* a-SiO2 terminated by OH at an areal density of 4.1 nm⁻², band of the wag of CH2 bonded to C and N (mixed with the umbrella of CH3 bonded to C; 2 modes per cell) at the reacting site before the step O-H* + (O)2Hf(NEtMe)2* → (O)3Hf(NEtMe)* + HNEtMe (earlier: Hf(NEtMe)4 binds at O-H and loses NEtMe as HNEtMe, then the grafted group loses NEtMe as HNEtMe to another O-H), cell area 1.5 nm²: rev-vdW-DF2 (remark: such values missed their lab check in r2SCAN+rVV10; one small patch, and a learned potential made the glass) harmonic band position averaged over modes with intensities as weights 1345 cm-1